First-principles data

When chromium oxide (CrO₃) [Ama2] is calculated with r²SCAN+rVV10, the r2SCAN+rVV10 work of adhesion W_ad with Au(111) is 0.32 J/m2.